Computed values

Within DFT (r2SCAN), a scrutinyite-type SnO2(010) slab is found to have a γ_surf of 1.6 J/m².

Within the study of a defect in HSE06 (with r2SCAN+rVV10's lattice and size correction), a substitutional F impurity at the S site in ZrSi3S8 (P21/c) is found to have an ionisation energy of the defect's deepest level with respect to the nearer band edge (HSE06) of 0.24 eV and an EC − ED for F (HSE06) of 0.24 eV.

In the lab, ZrSi2 (Cmcm) shows a formation enthalpy of -159.5 kJ/mol, or -0.551 eV/atom (orthorhombic). Within DFT (r2SCAN), C49 ZrSi2 is found to have an E_f of -0.7 eV/atom.

Within DFT (r2SCAN), Co4AgSb12 (Im-3) is found to have an E_f of -0.1 eV/atom.

Within r2SCAN+rVV10, an ordered Zr0.5Ti0.5O2(110) slab (P2/c) is found to have a γ_surf of 1.0 J/m².

Sn3Pb7Au3Pt7Zr4Sc3Th3 (R3m) was studied in r2SCAN+rVV10, where its E_f equals -0.9 eV/atom.

WV (Fd-3m) was studied in DFT (PBEsol), where its elastic shear modulus equals 78 GPa and its elastic modulus equals 213 GPa.

Within HSE06+D3, MoSeS (P63mc) is found to have an average volume per atom of 18 Å³/atom.

Ac3GeTe2I (I4122) was studied in r2SCAN+rVV10, where its E_f equals -1.5 eV/atom.

K2NiF4-type PbBa2O4 was studied in hybrid DFT (HSE06), where its net spin moment equals 0.0 Bohr magnetons per atom.

Within r2SCAN+U, Ru8Ba7O32 (P1) is found to have an average volume per atom of 18 Å³/atom.

A neutral Pd vacancy in Sr7Pd5Pt12 (P-43m) was studied in DFT (r2SCAN), where its ΔM_tot per vacancy equals 0.00 μ_B.

a HgRhSiO5H(100) slab (Pnma) was studied in DFT (PBEsol), where its γ_surf equals 0.7 J/m².

Within DFT (r2SCAN), Ti3K2O7 (P21/m) is found to have an average volume per atom of 13 Å³/atom.

Al3CuO6 (Pna21) was studied in DFT (r2SCAN), where its maximum local moment m_max equals 1.03 μ_B, its μ0M equals 0.00 T and its energy advantage of parallel spin alignment over the best alternative arrangement equals -4 meV per magnetic atom.

Within r2SCAN+U, Ba3PtV4(PO4)8 (P1) is found to have an E_f of -2.6 eV/atom.